Computed values

| Compound | Symmetry | Method | Interband ε2 at 0.5 eV | Interband ε2 at 0.75 eV | Interband ε2 at 1 eV | Interband ε2 at 1.25 eV | Interband ε2 at 1.5 eV | Interband ε2 at 2 eV |
|---|---|---|---|---|---|---|---|---|
| Ga₃ZnPt₄Ca₂ | P4̄m2, no. 115 | DFT-r2SCAN | 94 | 55 | 41 | 30 | 25 | 15 |